Simulation summary

HSE06 on r2SCAN geometries gives an O atom (bonded to 4 In; 2.51 Å from the defect) at interstitial H (charge +1; as a hydroxyl; nearest metals Zn at 2.3 Å, In at 2.6 Å, In at 2.7 Å, In at 2.9 Å and In at 2.9 Å) in amorphous In-Ga-Zn oxide (In:Ga:Zn = 2:1:1) (remark: such values missed their lab check; a learned potential made the glass) an oxygen-17 quadrupolar coupling C_Q of -4.06 MHz.
r2SCAN gives an interstitial La in 42% H a-SiC:H (charge state +3, averaged over the lowest-energy site in each cell) (remark: the glass is a bond-switching model) a total spin moment of the cell of 0 μ_B.
r2SCAN+rVV10 predicts that Bi_2/Gr (lowest-lying isomer found, unreacted with the support) (remark: this method missed its lab check) has a cluster binding energy per atom vs. separated adatoms on the surface (positive = bound) of 1.12 eV, a dissociation energy for loss of one atom as an isolated adatom of 2.23 eV and a cluster binding energy per atom with respect to atoms in vacuum (> 0 if bound) of 1.30 eV.
transition-state theory on ωB97M-V//r2SCAN+rVV10 gives the reaction [CHO2]* + Ru(tmm)(CO)3 → [CHO2]Ru(tmm)(CO)2* + CO (Ru(tmm)(CO)3 = tricarbonyl(trimethylenemethane)ruthenium) at a full inhibitor layer of HCOOH (bound by HCOOH + OH* → CHO2* + H2O; 1.4 per nm²), less one molecule per cell, on methylated amorphous SiO2 (a model of SiOCH), with 2.8 Si-CH3 and 1.4 OH per nm² (1.45 nm² cell, gas at 10 Pa) (remark: not checked against measurements; from a constrained structure, not a true saddle; one patch of a glass that a learned potential made; the slab may have a lower form; with estimated vibrations) a log10 of the net rate per site in s⁻¹ at 150 °C, ignoring competing reactions of -17.4, a log10 of the net rate per site in s⁻¹ at 250 °C, ignoring competing reactions of -14.2 and a log10 of the net rate per site in s⁻¹ at 350 °C, ignoring competing reactions of -12.0.
r2SCAN gives the (111) surface plane of ZrC (zirconium monocarbide) (space group Fm-3m) (relaxed 1×1 slab with Zr and C terminations, thickness 16.3 Å, interlayer spacing at the cut 1.36 Å, Zr-terminated side, C at a depth of 1.15 Å from the outermost atom) (remark: may depend on the slab's thickness; r2SCAN probably overstates the clean faces' magnetism) an atomic displacement along the outward surface normal from the bulk-truncated position of 0.07 angstrom, a displacement parallel to the surface from the ideal bulk site of 0.00 angstrom, a net Bader charge of -2.13 e, a shortest carbon-zirconium distance of 2.243 angstrom and an atomic moment μ_at of 0.04 μ_B.
r2SCAN gives an In atom (neighbours O at 2.08, 2.09, 2.11, 2.17 and 2.20 Å; nearest metal Zn at 3.05 Å; 4.82 Å from the defect) at an O vacancy (charge +1; the missing O was bonded to 2 In and 2 Zn; nearest metals In at 2.0 Å, Zn at 2.3 Å, Zn at 2.5 Å, In at 2.7 Å and Zn at 3.2 Å) in a-In-Zn-O (cation ratio In:Zn = 1:2) (remark: not checked against measurements; a learned potential made the glass; it may ionize in a larger cell; this method's Ga and In couplings were 30 to 70% too small in two measured radicals; the isotropic part lacks core polarization; this form is never the stable one in HSE06) a Fermi contact term for ¹¹⁵In of 51.3 MHz, a smallest-magnitude principal value of the ¹¹⁵In hyperfine tensor of 50.0 MHz, a ¹¹⁵In A-tensor principal value (middle by absolute value) of 50.2 MHz and a largest-magnitude principal value of the ¹¹⁵In hyperfine tensor of 53.6 MHz.
HISS predicts that O_i in a-In-Ga-Zn-O (In:Ga:Zn = 3:1:1) (at a site where it rests at charge 0 as a peroxide ion, with O bonded to Zn at 1.96 Å, In at 2.22 Å, In at 2.26 Å, and O bonded to Ga at 2.03 Å, Zn at 2.05 Å, In at 2.59 Å, Fermi level at the conduction band minimum, against ½O2) (remark: a learned potential made the glass; not checked against measurements, and a related check on crystals missed; a single hole may be bound too weakly; one site in one model; a lower form of another sort isn't counted) has a ΔE_f (charge -1) of -0.25 eV.
one-shot HSE06 on r2SCAN+rVV10 orbitals and geometries predicts that an isolated slab with 6 metal-atom layers built from bulk ferroelectric Pca21 ZrO2 in the (001) orientation (polar axis along c, under +1.5% biaxial strain, clean surfaces labeled by the as-cut polarization) (remark: not checked against measurements) has an E_rel of the parent bulk at equal strain (ref. unstrained bulk m-phase, P21/c) of 86.5 meV per cation.
rev-vdW-DF2 predicts that AlCl3 on Al-terminated θ-CuAl2(001) with 8.2 preadsorbed Cl atoms per nm² (A = 1.46 nm²) (remark: this method missed its lab check on clean surfaces; the surface itself rearranges; the layer rearranges into a higher form than its reference, and a lower one may exist; an adsorbed state may be short-lived) has a binding energy to the surface (negative if bound) of -0.47 eV and an E_ads − E_ads(clean surface), positive if weaker of 1.36 eV.
transition-state theory with Eckart tunneling on ωB97M-V//ωB97X-D3(BJ) predicts that the gas-phase ligand exchange SnCl4 + SiH2I2 → SnCl3I + SiH2ClI (remark: not checked against measurements) has a high-pressure-limit log₁₀(reaction efficiency per collision) at 100 °C of -19.6, a high-pressure-limit log₁₀(reaction efficiency per collision) at 200 °C of -16.6, a high-pressure-limit log₁₀(reaction efficiency per collision) at 300 °C of -14.6 and a high-pressure-limit log₁₀(reaction efficiency per collision) at 400 °C of -13.2.
rev-vdW-DF2 predicts that RhP3 (space group Im-3) has an average volume per atom of 16.3 Å³/atom.
DD-r2SCAN gives the boron-lithium pair (B_{Al}–Li_{Al}) in wurtzite aluminium nitride (space group P6_3mc) (energetically preferred configuration in each charge state) (remark: not checked against measurements) a minimum principal component of the elastic dipole tensor, charge state -1, Fermi level at the valence band maximum (positive for expansion) of -14.6 eV, a median eigenvalue of P_ij for q = -1 and E_F = E_v (positive = lattice expansion) of -5.7 eV and a highest elastic dipole principal value for the defect with charge -1, Fermi level at the top of the valence band (expansion positive) of -1.9 eV.
r2SCAN+rVV10 gives the reaction SiH4(g) + Cl* → H* + SiH3Cl(g) (exchange with a surface group; the two bonds swap partners) at a surface Si atom on chlorine-passivated silicon (001) 2×1 surface at +1.5% strain parallel to the surface (surface supercell of 2.44 nm²) (remark: not checked against measurements) a reactant adsorption energy (negative if bound) of -0.13 eV, a reaction energy ΔE, separated reactants → separated products of 0.00 eV, a product-complex energy relative to the separated reactants (products adsorbed, not yet desorbed) of -0.02 eV and an energy of desorption of the gaseous product of 0.01 eV.
PBEsol + Landauer transport gives the Σ65 (970)[001] symmetric tilt grain boundary in bcc Mo (remark: the same calculation in r2SCAN missed its lab check) an AR of 0.530 fΩ m², a mean electron reflectance of 39.2 % and a Landauer conductance per unit cross-sectional area of 0.7388 ×10¹⁵ S/m².
PBEsol predicts that an individual Rh atom on the (0001) surface of Ru (before reaction with the surface) (remark: the same calculation in r2SCAN+rVV10 missed its lab check) has an adatom binding energy E_b, free-atom reference (positive = bound) of 5.71 eV.
PBE0-D3(BJ)//ωB97X-D3(BJ) gives the gas-phase dissociative electron attachment e⁻ + FeCl2 → FeCl⁻ + Cl (remark: not checked against measurements) a minimum energy thermochemically required for the reaction at 0 K of 3.12 eV.